DFT results

DFT-LDA gives monoclinic (P21/c) HfO2 with La on 6.25% and Si on 3.12% of cation sites and compensating vacancies on 1.56% of O sites (zero pressure, one Hf29La2SiO63 SQS) an average low-frequency dielectric constant at constant strain of 18.1, a smallest principal static relative permittivity, strain-clamped of 15.1, an intermediate principal component of the static permittivity tensor (clamped) of 18.6 and a highest principal static relative permittivity at constant strain of 20.6.
TASK on r2SCAN+rVV10 geometries predicts that 2H-MoS2 (P63/mmc) with a substitutional Nb_Mo density of 7.7×10²⁰ cm⁻³ (4.17% of the Mo sublattice) (bulk layered material, ordered neutral dopants, lattice constants fixed at pristine r2SCAN+rVV10 values, SOC neglected) (remark: the same calculation in HSE06 missed its lab check) has an optical effective mass of the undoped host with the same number of holes in a jellium background of 0.824 m0 and an unscreened free-carrier plasma energy of the dopant-free host under p-type jellium doping to the same carrier concentration of 1.13 eV.
HSE06 hybrid DFT gives Rh on the In site (RhIn) in GaInZnO4 (R3m, no. 160) (Δμ_i = 0 for all elements, relative to the elemental phases) (remark: a hybrid suits this metal reservoir poorly; not checked against measurements) a midgap formation energy of 1.87 eV, a lowest-formation-energy charge state at midgap of 0.00 e, a defect formation energy of the +2 charge state for E_F at the valence band edge of 0.59 eV, a defect formation energy of the +1 charge state for E_F at the valence band edge of 0.72 eV and a defect formation energy of the 0 charge state for E_F at the valence band edge of 1.87 eV.
r2SCAN on HSE06 geometries gives the Si–B complex (Si_i–B_Si) in diamond cubic Si (charge 0, spin 1/2, about Cs symmetry, nucleus: Si with 4 Si at 2.32 to 2.35 Å, 6.67 Å from the atom with the most spin) (remark: this charge is never the stable one; the isotropic part lacks core polarization) an isotropic part of the ²⁹Si hyperfine tensor of -18.1 MHz and a b(²⁹Si) (A∥ = a + 2b) of -1.86 MHz.